First-principles data

## orthorhombic perovskite CaRuO3, (001) slab, d_slab = 7.9 Å
HSEsol results
total magnetic moment per atom: 0.4 μB per atom

## Co3Cu4 [I4mm, tetragonal]
r2SCAN meta-GGA results
formation energy: 0.1 eV/atom